crystal, space group, system, theory, remark, result
H interstitial defect in amorphous In₂O₃, -, "Fermi level at the conduction band edge, relative to ½H₂", DD-PBE0, "a learned potential made the glass; the activation energy is too high, to judge by measurements", "σ(E_f,min + E_m,LR) over samples, q = +1 0.08 eV"
amorphous InGaZnO4, -, "In atom (neighbours O at 2.08, 2.10, 2.11, 2.17, 2.24 and 2.31 Å; nearest metal Ga at 3.09 Å; 4.02 Å from the defect) at an O vacancy (charge +1; the missing O was bonded to 2 In and 1 Ga; nearest metals In at 2.1 Å, In at 2.2 Å, Ga at 3.0 Å, In at 3.2 Å and Ga at 3.5 Å)", r2SCAN, a learned potential made the glass; it may ionize in a larger cell; this form is never the stable one in HSE06, site-projected s spin magnetisation (PAW sphere) 0.004 electrons; α minus β p-electron population in the atom's PAW sphere 0.002 electrons; d component of the site-projected spin magnetisation (PAW sphere) 0.001 electrons
CF2 adsorbed on bare C54-TiSi2(001), -, "coverage 0.64 per nm², reacted: split into CF (on Si and Ti) and F (on Ti), 1 C-F bond opened", optB88-vdW, "not checked against measurements; the thin slab distorts; the surface is metastable, as it has a lower form; other products may be lower", energy change on reactive adsorption of the gas-phase molecule (negative if exothermic) -5.32 eV
amorphous In-Ga oxide (In:Ga = 1:1), -, "In atom (neighbours O at 2.09, 2.14, 2.14, 2.19 and 2.28 Å; nearest metal In at 3.03 Å; 3.03 Å from the defect) at interstitial H (charge +1; as a hydroxyl; nearest metals In at 2.6 Å, In at 2.7 Å, In at 2.7 Å, In at 3.0 Å and Ga at 3.0 Å)", HSE06 on r2SCAN geometries, "such values missed their lab check, which had only other elements; a learned potential made the glass; includes a lasting rearrangement of the glass", ¹¹⁵In quadrupolar coupling constant C_Q 273 MHz; quadrupole asymmetry parameter η 0.58
gas-phase dissociative ionization e⁻ + AuMe(PH3) → AuMe⁺ + PH3 + 2 e⁻, -, -, PBE0-D3(BJ)//ωB97X-D3(BJ), not checked against measurements, thermodynamic threshold energy at 0 K 10.83 eV
amorphous indium zinc oxide with an atomic In:Zn ratio of 2:1, -, "O atom (bonded to 2 In and 1 Zn; 3.81 Å from the defect) at an O vacancy holding two H (charge 0; as two H on metals; the missing O was bonded to 2 In and 2 Zn; nearest metals In at 2.1 Å, Zn at 2.2 Å, Zn at 2.3 Å, In at 2.3 Å and Zn at 3.3 Å)", r2SCAN, such values missed their lab check; a learned potential made the glass, C_Q(¹⁷O) 4.34 MHz; quadrupole asymmetry parameter η 0.34
alpha-MoSi2, I4/mmm, Cu on Mo's site, PBEsol, not checked against measurements, "lowest principal value of the force dipole tensor (positive when it dilates the crystal) -2.7 eV; second-largest principal component of the elastic dipole tensor (positive if the defect expands the lattice) 1.9 eV; elastic dipole tensor, max. principal value (> 0 for expansion) 1.9 eV"
dissociation of adsorbed CNH into CN* and H* on Si-terminated CoSi₂(111), -, -, optB88-vdW//rev-vdW-DF2, not checked against measurements, reaction energy at infinite separation of the adsorbed species 0.01 eV
hydrolytic Si–O bond scission in water for the SiH₂(OSiH₃)–OSiH₃ cluster model of hydrogen silsesquioxane (HSQ), -, "associative pathway in pure water, 3 extra explicit H2O", ωB97M-V/SMD//B3LYP-D4, this method missed its lab check; the vibrations don't confirm a saddle, electronic energy ΔE of the first TS (formation of the silicon-oxygen bond) with the isolated reactants as zero 2.0 kJ/mol
monoclinic gallium oxide, -, "Zn_Ga-C_O, C1-symmetric configuration at the Ga (CN 4) and O (CN 3) positions, charge +3", PBEsol at r2SCAN's lattice, -, mean C–O distance (defect C to 3 O neighbours) 1.295 angstrom
amorphous In-Ga-Zn oxide (In:Ga:Zn = 3:1:1), -, "In atom (with a share of the trapped electrons; neighbours O at 2.01, 2.15, 2.17 and 2.36 Å; nearest metal Ga at 2.63 Å; 1.63 Å from the defect) at an O vacancy holding one H (charge -1; as H on metal; the missing O was bonded to 2 In and 2 Zn; nearest metals Ga at 1.6 Å, In at 1.6 Å, Zn at 2.1 Å, Ga at 3.2 Å and Zn at 3.4 Å)", HSE06 ΔSCF on r2SCAN geometries, "not checked against measurements; a learned potential made the glass; it may ionize in a larger cell; metals trap two of the electrons, and in HSE06 such forms are almost never as stable as charge +1; without the cell's charged background, about 0.2 eV higher per unit of positive charge", ΔBE(In 3d) relative to the In mean in the defect-free film -0.86 eV
W_In near the a-Al₂O₃/bixbyite In₂O₃(001) interface, -, at a depth of 0.9 Å from interface 1 in bixbyite In₂O₃, TASK, one site in one model; shallow levels aren't counted, net charge of the most stable defect state at E_F − E_V = 0 in bixbyite In₂O₃ 3 e; q_stable (E_F = E_CBM of bixbyite In₂O₃) 2 e
elementary step Al(CH₃)Br* + * → AlBr* + CH₃* on Al-terminated Al₃Ta(110), -, -, harmonic transition-state theory on optB88-vdW//rev-vdW-DF2, the same calculation in rev-vdW-DF2 missed its lab check on barriers; the surface itself rearranges; the saddle has no imaginary mode on a rigid slab, "log10 of the reverse rate constant in s⁻¹ at 300 °C, per site at unit coverages 11.6"
amorphous silicon oxyfluoride (SiOF) whose F atomic fraction is 7% (represented by Si₃₆F₈O₆₈), -, "reaction Si-O + H2O → Si-OH + H-O of one molecule with one Si-O bond, at one 1.62 Å bond picked for a low transition state, with the attacked Si bonded to 1 F and 3 O, and the leaving O to 2 Si at an angle of 135° to the bond, at the transition state", r2SCAN+rVV10, the glass is a bond-switching model, imaginary vibrational frequency with the remaining glass atoms frozen 829 cm-1; distance of the departing oxygen atom from the attacked silicon atom 2.02 angstrom; interatomic distance from the attacked Si center to the O of the reacting molecule 1.72 angstrom; distance between the O of the molecule and the transferred H 1.16 angstrom; internuclear distance r from the migrating H to the leaving-group O 1.26 angstrom
the reaction Ti(N(CH3)2)2Cl2* + Al* → Ti(N(CH3)2)2Cl* + AlCl* on Al-terminated Al3Ti(110), -, -, optB88-vdW//rev-vdW-DF2, this method puts whole depositions too far uphill, reaction energy at infinite separation of the adsorbed species -0.13 eV
[Ti(C₂H₅NO₂)(OH)₃(H₂O)₂]+ in water, -, "octahedral, singlet, ligand bound by 1 carboxyl O, protonated at amine N; ligand, in any protonation state: glycinate", B3LYP-D4/C-PCM with 12 explicit outer waters, -, average distance from titanium to the coordinated carboxyl oxygen 2.056 angstrom; ⟨r(Ti–O_OH)⟩ 1.832 angstrom; average Ti–O distance to the coordinated water molecules 2.338 angstrom; number of hydrogen bonds donated to outer-sphere water molecules 8; total number of HBs accepted from the outer solvating waters 4
"Hf(OtBu)4 adsorbed on hydroxylated α-Al2O3(0001), with 15.3 bridging OH per nm²", -, "coverage 0.73 per nm², intact", rev-vdW-DF2//r2SCAN+rVV10, not checked against measurements, binding energy to the surface (negative if bound) -0.94 eV
rutile (titanium dioxide), -, "Fe_Ti, charge +1, spin 3/2, about C2v symmetry, nucleus: Ti with 6 O at 1.92 to 2.02 Å, 2.94 Å from the atom with the most spin, mean of 2 alike", r2SCAN on HSE06 geometries, hardly checked against measurements for such a metal; this charge is never the stable one; the ground state is unsure; in a test radical the isotropic part was over 25% off the all-electron value, isotropic HFCC of titanium-47 -3.08 MHz; anisotropic HFCC b(⁴⁷Ti) in A∥ = A_iso + 2b -0.46 MHz
"initially bare Si0.5Ge0.5(100), with buckled dimers (p(2×2)), after adsorbing 6.5 HCl per nm²", -, "removal of one surface atom as SiCl3(g), periodic surface cell, 1.23 nm² in area", r2SCAN+rVV10, "not checked against measurements; a rebuilt layer, which a real surface needn't reach; an upper bound; one random arrangement of the alloy", "minimum removal energy over the sites sampled, any ligands coming from the surface 2.89 eV"
(0001) surface of 4H-polytype SiC after F displaces 12.2 OH per nm² from an adlayer of one OH on each top Si, -, "periodic surface cell, 0.98 nm² in area", r2SCAN+rVV10, "a rebuilt layer, which a real surface needn't reach; on the hexagonally stacked one of this polytype's two terraces; the starting surface has a lower form; this method missed its lab check on level shifts", vacuum-referenced VBM of the slab's upper half -8.71 eV; E_LUMO − E_vac for the upper half of the slab -5.88 eV
"near-interface V_N, SiO₂ on the polar faces of GaN", -, "1.3 Å into the GaN from interface 1 (Ga-face (0001) GaN against SiO₂), site bonded to 4 Ga", HISS, one site in one model; the defect moves or rebonds away from this site; includes a wider rearrangement of the stack; not converged with the cell's size; the same calculation in HSE06 missed its lab check, effective correlation energy U_eff at charge state +2 -0.29 eV; effective correlation energy U_eff at charge state +1 1.08 eV
Ti(NH)Br₂* dissociation to Ti(NH)Br* + Br* on the TiN(100) surface exposing both N and Ti, -, -, RPBE//rev-vdW-DF2, this method puts whole depositions too far uphill, reaction energy at infinite separation of the adsorbed species 0.77 eV
a free-standing (110) film of 8 cation layers cut from monoclinic (P21/c) ZrO2, -, with 3 NH3 taken up on each face per 39 Å² cell, r2SCAN+rVV10, not checked against measurements, cation Bader charge averaged over cation layer 1 on both sides (layer 1 = outermost) 2.63 e; cation Bader charge averaged over cation layer 2 on both sides (layer 1 = outermost) 2.66 e; cation Bader charge averaged over cation layer 3 on both sides (layer 1 = outermost) 2.67 e; cation Bader charge averaged over cation layer 4 on both sides (layer 1 = outermost) 2.67 e
C11b Hf₂Cu, -, cell and coordinates from the r²SCAN meta-GGA, LAK, -, "ρ₀λ product along a (constant mean free path approximation) 16.2 ×10⁻¹⁶ Ω m²; (ρ₀λ)_c, constant mean free path 25.6 ×10⁻¹⁶ Ω m²; ρ_0λ from the directionally averaged conductivity in the constant-mean-free-path approximation 18.5 ×10⁻¹⁶ Ω m²"